{"compound": "ordered In0.5Al0.5P", "space_group": "P-4m2, No. 115", "system": "point defect Na_i, dopant-favourable growth limit, μ_Na − μ_Na(elemental) = -0.6 eV", "method": "r2SCAN with HSE06 band edges + a hydrogenic model with r2SCAN's band mass", "remark": "a lower state may be missing; not checked against measurements", "charge-state 0 formation energy (EF at the VB maximum) [eV]": 2.28}